First-principles data

Cu4Pr3Ba (P3m1) by r2SCAN+rVV10 → bulk modulus 36 GPa
D024 ZrPt3 (P63/mmc) by r2SCAN+rVV10 → bulk modulus 251 GPa
MoW3Sc4Gd4O24 (P1) by DFT (r2SCAN) → bulk modulus 162 GPa
Ga5Si2As5Se4 (C2) by r2SCAN+rVV10 → bulk modulus 39 GPa